α-GaN, Mn_{Ga}-Cd_{Ga}, charge -1, spin 2, about Cs symmetry, nucleus: Ga with 4 N at 1.95 Å, 3.18 Å from the atom with the most spin, mean of 2 alike by r²SCAN on HSE06 geometries (remark: the isotropic part lacks core polarization; in a test radical the isotropic part was over 25% off the all-electron value) -> isotropic hyperfine parameter a(⁶⁹Ga) 12.4 MHz, anisotropic part (A∥ − a_iso)/2 of the ⁶⁹Ga hyperfine interaction 0.67 MHz
β-Ga2O3 [C2/m], Ti on Ga's site, charge 0, spin 1/2, on the Ga site with 6 O at a mean 2.00 Å, about Cs symmetry, nucleus: Ga with 6 O at 1.93 to 2.07 Å, 3.07 Å from the atom with the most spin, mean of 2 alike by r²SCAN on HSE06 geometries (remark: the isotropic part lacks core polarization; in a test radical the isotropic part was over 25% off the all-electron value) -> isotropic hyperfine parameter a(⁶⁹Ga) 219 MHz, anisotropic part (A∥ − a_iso)/2 of the ⁶⁹Ga hyperfine interaction 1.20 MHz
zincblende GaAs [F-43m], H_{i}-Se_{As}, charge +1, spin 1/2, about C3v symmetry, nucleus: Ga with 4 As at 2.44 to 2.45 Å, 5.86 Å from the atom with the most spin, mean of 3 alike by PBEsol on HSE06 geometries (remark: this charge is never the stable one; the isotropic part lacks core polarization) -> isotropic hyperfine parameter a(⁶⁹Ga) 36.8 MHz, anisotropic part (A∥ − a_iso)/2 of the ⁶⁹Ga hyperfine interaction 2.10 MHz
zincblende GaP [F-43m], S_{P}-N_{P}, charge 0, spin 1/2, about Cs symmetry, nucleus: Ga with 1 N at 2.03 Å and 3 P at 2.39 to 2.42 Å, 3.28 Å from the atom with the most spin, mean of 2 alike by DD-PBE0 on HSE06 geometries (remark: this charge is never the stable one; rough, as it's sensitive to the k-mesh; the isotropic part lacks core polarization) -> isotropic hyperfine parameter a(⁶⁹Ga) 120 MHz, anisotropic part (A∥ − a_iso)/2 of the ⁶⁹Ga hyperfine interaction 4.15 MHz
theta-Al2O3, Si_{Al}-Ga_{Al}, charge 0, spin 1/2, on the Al site with 4 O at a mean 1.77 Å and the Al site with 4 O at a mean 1.77 Å, about C1 symmetry, nucleus: Ga with 4 O at 1.84 to 1.95 Å, part of the defect, 2.56 Å from the atom with the most spin by HSE (remark: this charge is never the stable one; the isotropic part lacks core polarization) -> isotropic hyperfine parameter a(⁶⁹Ga) 1664 MHz, anisotropic part (A∥ − a_iso)/2 of the ⁶⁹Ga hyperfine interaction 50.2 MHz
Ga1 In1 O4 Zn1 [P2/m], Zn_{Ga}-Hf_{In}, Ga and Zn ordered in rows, charge +1, spin 1/2, on the In site with 6 O at a mean 2.19 Å, about Cs symmetry, nucleus: Ga with 5 O at 1.88 to 1.99 Å, 1.94 Å from the atom with the most spin by DD-PBE0 on HSE06 geometries (remark: the isotropic part lacks core polarization) -> isotropic hyperfine parameter a(⁶⁹Ga) -66.8 MHz, anisotropic part (A∥ − a_iso)/2 of the ⁶⁹Ga hyperfine interaction 1.09 MHz